Calculated properties

Calculations on Br4EuFr2 (space group I4/mmm) with r²SCAN+rVV10 yield a formation energy from the elements of -2.1 eV per atom. Calculations on HfPd5 (space group C2/m) with r²SCAN yield a formation energy from the elements of -0.6 eV per atom. Calculations on CsI3In2 (space group C2/c) with r²SCAN+rVV10 yield a formation energy from the elements of -0.9 eV per atom. With r²SCAN, we obtain for Y6Ag5Sn (space group Immm) a formation energy from the elements of -0.4 eV per atom. Calculations on K5CuTeS2 (space group P4/mmm) with r²SCAN+rVV10 yield a formation energy from the elements of -1.0 eV per atom. With r²SCAN+U+rVV10, we obtain for Br4Cl2Cs2W (space group C2/m) a formation energy from the elements of -1.5 eV per atom. With r²SCAN, we obtain for AlAu4Ca (space group Cmcm) a formation energy from the elements of -0.5 eV per atom. With r²SCAN, we obtain for EuGePt (space group P2_13) a formation energy from the elements of -1.0 eV per atom. With r²SCAN, we obtain for Sc4Ni2PdIn (space group R-3m) a formation energy from the elements of -0.5 eV per atom. Calculations on GePbS4Sr (space group P2_1/m) with r²SCAN+rVV10 yield a formation energy from the elements of -1.1 eV per atom. Calculations on F6KNp (space group P-31c) with r²SCAN yield a formation energy from the elements of -3.5 eV per atom. Calculations on Ti3W (space group P2_1/m) with r²SCAN yield a formation energy from the elements of 0.0 eV per atom.